- CaSiO3-walstromite: r2SCAN D_calc 3.08 g/cm^3, energy relative to competing phases 14 meV atom⁻¹, cohesive energy of the solid 6.32 eV per atom; vs expt.: density = 2.9 g/cm³ (wollastonite, specific gravity)
- tetragonal Hf3Te2 [I4/mmm, #139]: r²SCAN+D4 D_calc 10.43 g/cm^3, energy relative to competing phases -35 meV atom⁻¹, DOS at the Fermi level 0.37 per eV per atom
- orthorhombic Fe2CuSn2 [Pmma, #51]: r2SCAN D_calc 8.35 g/cm^3, energy relative to competing phases 115 meV atom⁻¹, cohesive energy of the solid 3.83 eV per atom, DOS at the Fermi level 0.33 per eV per atom
- orthorhombic TbTi4N6 [Cmcm, #63]: r2SCAN (remark: 4f moments left out) magnetic moment per atom 0.00 μ_B/atom